r2SCAN+rVV10 gives Co_6 on unpassivated Si(100) p(2×2) (buckled-dimer reconstruction) (lowest heaped or upright form) (remark: an atom lies within the surface; its magnetic state differs between methods) a total Hirshfeld spin moment of the cluster of 4.7 μ_B and an adhesion energy relative to the free cluster frozen in its supported geometry (positive = bound) of 17.52 eV.